First-principles data

Formula  Theory  Remark  Site-to-site σ of the effective U [eV]
interstitial oxygen in low-density amorphous InGaZnO4 (4.75 g/cm³)  HSE06 (relaxed in HSE06)  a learned potential made the glass; not checked against measurements, and a related check on crystals missed  0.30